Calculated properties

Formula, Symmetry, Functional, Result
Hg3PbSe4, P-43m, r²SCAN+rVV10+SOC, mean electron mass 0.38 m_e
LiCaN, P42/mmc, PET-OMat-S (machine-learned potential), bulk modulus 64 GPa